DFT results

rigid-ion Morse (force field) predicts that tetragonal ordered BaZr$_{0.5}$Ti$_{0.5}$O$_3$ (P4mm) (remark: doubtful) has an energy relative to the Fm-3m structure of 7.04 meV/atom.

PBE+D3(BJ) gives tetragonal ZrS$_2$ (zirconium disulfide) (P4$_2$/nmc) an energy relative to the Fm-3m structure of -54.83 meV/atom.